DFT results

tetragonal Al<sub>4</sub>AuRh<sub>3</sub> (P4/mmm) | r²SCAN | rigidity modulus 83.0 GPa | elastic modulus (E) 217 GPa | transverse contraction ratio 0.31 | density 9.15 g/cm³ | bulk modulus (K) 189 GPa | A^U 0.21
tetragonal CrMo<sub>8</sub> (I4/mmm) | r²SCAN | rigidity modulus 124 GPa | elastic modulus (E) 318 GPa | transverse contraction ratio 0.28 | density 9.90 g/cm³ | bulk modulus (K) 245 GPa | A^U 0.31
tetragonal WNb<sub>2</sub>Zr (P4/mmm) | r²SCAN | rigidity modulus 21.8 GPa | elastic modulus (E) 62.6 GPa | transverse contraction ratio 0.43 | density 10.3 g/cm³ | bulk modulus (K) 157 GPa | A^U 11
orthorhombic IrSmGe<sub>2</sub> (Immm) | r²SCAN | rigidity modulus 63.7 GPa | elastic modulus (E) 164 GPa | transverse contraction ratio 0.29 | density 10.4 g/cm³ | bulk modulus (K) 130 GPa | A^U 0.35
orthorhombic BiSc<sub>4</sub>P<sub>2</sub> (Cmcm) | r²SCAN | rigidity modulus 45.4 GPa | elastic modulus (E) 115 GPa | transverse contraction ratio 0.27 | density 4.90 g/cm³ | bulk modulus (K) 82.9 GPa | A^U 0.53
tetragonal La<sub>2</sub>SrSi<sub>2</sub> (P4/mbm) | r²SCAN | rigidity modulus 34.7 GPa | elastic modulus (E) 85.5 GPa | transverse contraction ratio 0.23 | density 4.80 g/cm³ | bulk modulus (K) 53.2 GPa | A^U 0.24
hexagonal Ga<sub>2</sub>PdRhTi<sub>2</sub> (P-6m2) | r²SCAN | rigidity modulus 49.0 GPa | elastic modulus (E) 134 GPa | transverse contraction ratio 0.37 | density 8.35 g/cm³ | bulk modulus (K) 163 GPa | A^U 1.6
cubic Ni<sub>5</sub>U (F-43m) | r²SCAN | rigidity modulus 80.4 GPa | elastic modulus (E) 211 GPa | transverse contraction ratio 0.31 | density 11.7 g/cm³ | bulk modulus (K) 189 GPa | A^U 0.11 [observed: density = 11.31 g/cm³ (face-centered cubic)]
monoclinic Ga<sub>2</sub>Ni<sub>4</sub>Y<sub>2</sub>La (C2/m) | r²SCAN | rigidity modulus 33.1 GPa | elastic modulus (E) 89.2 GPa | transverse contraction ratio 0.35 | density 6.97 g/cm³ | bulk modulus (K) 97.9 GPa | A^U 1.2
orthorhombic SrV<sub>2</sub>O<sub>10</sub>As<sub>2</sub> (P2<sub>1</sub>2<sub>1</sub>2<sub>1</sub>) | r2SCAN+U | rigidity modulus 48.2 GPa | elastic modulus (E) 122 GPa | transverse contraction ratio 0.26 | density 4.23 g/cm³ | bulk modulus (K) 86.4 GPa | A^U 0.41
CrTa2Te2Se4 (Pc) | r2SCAN+rVV10 | rigidity modulus 21.4 GPa | elastic modulus (E) 54.5 GPa | transverse contraction ratio 0.28 | density 7.71 g/cm³ | bulk modulus (K) 33.2 GPa | A^U 3.6
orthorhombic Ru<sub>3</sub>TaSc<sub>2</sub> (Cmmm) | r²SCAN | rigidity modulus 96.6 GPa | elastic modulus (E) 248 GPa | transverse contraction ratio 0.28 | density 9.89 g/cm³ | bulk modulus (K) 190 GPa | A^U 0.28
monoclinic Au<sub>4</sub>AgCu (C2/m) | r²SCAN | rigidity modulus 24.6 GPa | elastic modulus (E) 69.8 GPa | transverse contraction ratio 0.42 | density 16 g/cm³ | bulk modulus (K) 144 GPa | A^U 2.1
tetragonal NiLaSi<sub>3</sub> (I4mm) | r²SCAN | rigidity modulus 72.9 GPa | elastic modulus (E) 180 GPa | transverse contraction ratio 0.24 | density 5.52 g/cm³ | bulk modulus (K) 115 GPa | A^U 0.11
triclinic Mn<sub>3</sub>Se<sub>2</sub>S<sub>2</sub> (P-1) | r²SCAN | rigidity modulus 26.0 GPa | elastic modulus (E) 66.5 GPa | transverse contraction ratio 0.28 | density 4.66 g/cm³ | bulk modulus (K) 45.8 GPa | A^U 0.76
CuPd3Se6 (R3) | r²SCAN | rigidity modulus 24.7 GPa | elastic modulus (E) 68.2 GPa | transverse contraction ratio 0.38 | density 7.10 g/cm³ | bulk modulus (K) 95.1 GPa | A^U 0.40